Q: What does HSE06 give for an O atom (bonded to 2 Si at 1.62 to 1.64 Å with an angle of 146°; 5.1 Å into the amorphous SiO2 from the interface) in a stack of SiO₂/Si₃N₄ stack (structure 2) (remark: one small model of the interface)?
A: The IAO-derived net atomic charge q(O) in the ground state is -0.91 e.

Q: What does HSE06 (relaxed in HSE06) give for F on O's site in amorphous In-Ga-Zn oxide (In:Ga:Zn = 3:1:1) (at an O site originally bonded to In at 2.12 Å, In at 2.24 Å, In at 2.34 Å, In at 2.37 Å) (remark: a learned potential made the glass; not checked against measurements; one site in one model; the ion has left its site, so it's more like an interstitial near a neutral vacancy; a lower form of another sort isn't counted)?
A: The E_CBM - E(+/-) is -1.01 eV.

Q: What does rev-vdW-DF2 give for substitutional Ag at the Al site 5.5 Å below the Al-terminated γ-TiAl(110) surface (Miller indices in the 4-atom cell setting) (remark: this method missed its lab check on pure metals)?
A: The E_f(Ag_Al) with respect to solid Ag and Al is 0.87 eV.

Task: estimate the r2SCAN+rVV10 result for monoclinic (P21/c) Hf0.5Zr0.5O2 with La on 12.5% of the cation sites and Nb on 12.5% of the cation sites (stress-free, one quasi-random Hf12Zr12La4Nb4O64 cell) (remark: the monoclinic phase is strongly distorted).
Answer: Z*(La), mean 4.31 e, Z*(Hf), mean 5.26 e, Z*(Zr), mean 5.30 e, Z*(Nb), mean 6.18 e and Z*(O), mean -2.63 e